Calculated properties

[SCAN] monoclinic PtNi5Ge2Si4 in Pm: density of states within about 0.4 eV of the Fermi level = 0.263 states/eV per atom
[PBE+D3(BJ)] orthorhombic TaNbMo2S8 in Imm2, +2% biaxial strain in the (010) plane, other dimensions held (remark: doubtful): density of states within about 0.4 eV of the Fermi level = 0.349 states/eV per atom
[PBEsol] monoclinic Al5InN4As2 in Cm, +2.4% uniaxial strain along [001], other dimensions held: density of states within about 0.4 eV of the Fermi level = 0.057 states/eV per atom, energy relative to the unstrained cell = 4.855 meV/atom, uniaxial stress, positive in tension = 4.413 GPa
[LAK] monoclinic NbW3S8 in Cm, -1% uniaxial strain along [010]: density of states within about 0.4 eV of the Fermi level = 0.277 states/eV per atom
[PBE] Fe3Al3Se4O4 in R3m: density of states within about 0.4 eV of the Fermi level = 0.390 states/eV per atom, spin polarisation near the Fermi level = -17.65 %, largest spin moment on one atom = 2.865 μB
[LDA] trigonal HfZrTi2W8 in P3m1, +1.2% biaxial strain in the (0001) plane: density of states within about 0.4 eV of the Fermi level = 0.602 states/eV per atom
[LDA] monoclinic Fe2Ta4S5Se5 in Cm, spins ferromagnetic: density of states within about 0.4 eV of the Fermi level = 0.429 states/eV per atom, largest spin moment on one atom = 0.001 μB
[LDA] cubic Zr2CO in Fd-3m: density of states within about 0.4 eV of the Fermi level = 0.276 states/eV per atom, energy relative to the R-3m order = -2.714 meV/atom
[PBEsol] TaNbW2 in C2/m, C2/m order with 44% unlike pairs: density of states within about 0.4 eV of the Fermi level = 0.683 states/eV per atom, energy relative to the P2/m order = -2.124 meV/atom
[PBE+D3(BJ)] trigonal Cu3Zn3OS5 in P3m1, at 1 GPa: density of states within about 0.4 eV of the Fermi level = 0.229 states/eV per atom
[r²SCAN] orthorhombic TiTa2NbO8 in Immm, at 2 GPa: density of states within about 0.4 eV of the Fermi level = 0.492 states/eV per atom
[r²SCAN] trigonal HfZrCrN3 in P3m1, +0.75% uniaxial strain along [1-100]: density of states within about 0.4 eV of the Fermi level = 0.268 states/eV per atom, largest spin moment on one atom = 2.321 μB
[PBEsol] cubic CoNi3Cu8 in Pm-3m, -3.6% biaxial strain in the (110) plane: density of states within about 0.4 eV of the Fermi level = 0.895 states/eV per atom, spin polarisation near the Fermi level = -30.64 %, largest spin moment on one atom = 1.520 μB
[PBE] trigonal GeSi2C2Sn in P3m1, -0.8% uniaxial strain along [11-20]: density of states within about 0.4 eV of the Fermi level = 0.126 states/eV per atom
[PBEsol] orthorhombic Ni4GeSi in Pmn2_1: density of states within about 0.4 eV of the Fermi level = 0.437 states/eV per atom
[PBE] monoclinic Sc4Ir7Co in C2/m: density of states within about 0.4 eV of the Fermi level = 0.837 states/eV per atom
[PBE] rhombohedral MgCuGaAl3O8 in R3m (remark: doubtful): density of states within about 0.4 eV of the Fermi level = 0.235 states/eV per atom, spin polarisation near the Fermi level = -76.10 %
[LDA] cubic MgCdIn4Te8 in F-43m: density of states within about 0.4 eV of the Fermi level = 0.116 states/eV per atom
[MS2] L11 CoPt, spins ferromagnetic: density of states within about 0.4 eV of the Fermi level = 0.617 states/eV per atom, spin polarisation near the Fermi level = -25.53 %, largest spin moment on one atom = 1.899 μB; vs expt.: CoPt (CuAuI type, P4/mmm): ordered moment = 1.6 μB (for Co, ordered)
[GFN1-xTB (tight binding)] orthorhombic NbWMo2Se8 in Pmm2, +1.6% biaxial strain in the (010) plane: density of states within about 0.4 eV of the Fermi level = 0.312 states/eV per atom, energy relative to the unstrained cell = 4.699 meV/atom, mean in-plane stress, positive in tension = 2.338 GPa
[PBEsol] cubic zirconium monosilicide in Pm-3m: density of states within about 0.4 eV of the Fermi level = 1.226 states/eV per atom, energy relative to the Cmmm structure = 214.1 meV/atom
[LDA] orthorhombic indium metal in Cmce: density of states within about 0.4 eV of the Fermi level = 0.285 states/eV per atom, highest zone-centre vibration of the computed cell = 163.8 cm⁻¹
[LDA] tetragonal NiCo2TiAl2 in P-4m2: density of states within about 0.4 eV of the Fermi level = 0.946 states/eV per atom
[LAK] triclinic Ta4O5S5 in P-1: density of states within about 0.4 eV of the Fermi level = 0.151 states/eV per atom
[vdW-DF2] trigonal Cu2SSe in P3m1, -0.75% biaxial strain in the (0001) plane: density of states within about 0.4 eV of the Fermi level = 0.301 states/eV per atom
[PBE] orthorhombic ZrMnSn2 in Pmm2, spins alternating (010) planes: density of states within about 0.4 eV of the Fermi level = 0.706 states/eV per atom, largest spin moment on one atom = 3.953 μB, energy relative to the ferromagnetic start = 49.96 meV per Mn atom
[r²SCAN] rhombohedral Be3MnAu3Hg in R3: density of states within about 0.4 eV of the Fermi level = 0.249 states/eV per atom, largest spin moment on one atom = 3.966 μB
[PBEsol] nickelous oxide, atomically thin sheet: density of states within about 0.4 eV of the Fermi level = 0.885 states/eV per atom, spin polarisation near the Fermi level = -40.98 %, mean in-plane Young's modulus of the sheet = 102.2 N/m, largest spin moment on one atom = 0.851 μB
[PBEsol] B8NAs4Sb3 in P3m1: density of states within about 0.4 eV of the Fermi level = 0.087 states/eV per atom
[r²SCAN] TiVO4 in Pnc2, -2% uniaxial strain along [001] (remark: doubtful: the run may have ended in a false, metastable or unconverged electronic or spin state): density of states within about 0.4 eV of the Fermi level = 0.379 states/eV per atom, largest spin moment on one atom = 1.038 μB, energy relative to the unstrained cell = 8.639 meV/atom, uniaxial stress, positive in tension = -3.952 GPa
[PBE] TaWTiN3 in P-62m: density of states within about 0.4 eV of the Fermi level = 0.149 states/eV per atom
[PBE] trigonal VHfTaC3 in P-3m1, -1.6% uniaxial strain along [0001]: density of states within about 0.4 eV of the Fermi level = 0.334 states/eV per atom, energy relative to the unstrained cell = 4.072 meV/atom, uniaxial stress, positive in tension = -7.246 GPa